Computed values

Within r2SCAN meta-GGA, CaCuF5 (C2/c, No. 15) is found to have a magnetic moment of 0.0 μB per atom.